Simulation summary

FeB-type manganese monoboride by PBE → density of states within about 0.2 eV of the Fermi level 0.496 states/eV per atom, spin polarisation near the Fermi level 27.66 %, largest spin moment on one atom 1.938 μB
ordered PdGe0.5Si0.5 [P21/m] by r2SCAN → density of states within about 0.2 eV of the Fermi level 0.269 states/eV per atom